Computed values

compound, symmetry, functional, result
Ag₃Al, R3, DFT (r2SCAN), shortest Ag–Al distance 2.58 Å; NN Al–Al separation 2.70 Å
AgLaSe₂, P4̄2₁m, r2SCAN+rVV10, energy offset between the first and second valence bands 0.34 eV
Au₅GaIn, P4/mmm, DFT (r2SCAN), avg. Bader vol. (Au) 20.7 Å³; avg. Bader vol. (In) 15.8 Å³; avg. Bader vol. (Ga) 11.4 Å³
Ce2Zr2O7, Fd-3m, hybrid DFT (HSE06), maximum magnitude of the atomic-sphere moment μ(Ce) 0.94 Bohr magnetons
AuIn₄Pd₁₅, P4/mmm, DFT (r2SCAN), ε1 at 633 nm -5.9; ε″(633 nm) 21
Br₂ClCsSr, P4/mbm, r2SCAN+rVV10, effective mass of electrons 0.39 m₀
LiTa3O8, C2/c, DFT (r2SCAN), avg. Bader vol. (Li) 3.3 Å³; avg. Bader vol. (Ta) 9.2 Å³; avg. Bader vol. (O) 13.3 Å³
Mo₃Ti₄Zn, Pmmm, DFT (r2SCAN), mean Bader charge on titanium atoms 1.10 e; mean Bader charge on molybdenum atoms -1.15 e; mean Bader charge on zinc atoms -0.97 e